Simulation summary

Crystal	Symmetry	Method	Remark	Energy of mixing from ZrC and NbC in the Fm-3m structure [meV/atom]
Zr3NbC4	Pm-3m	GGA-PBE	doubtful: it includes the strain energy of another functional's geometry	-1.108
ZrNbC2	P4/mmm	r²SCAN	doubtful: it includes the strain energy of another functional's geometry	-3.761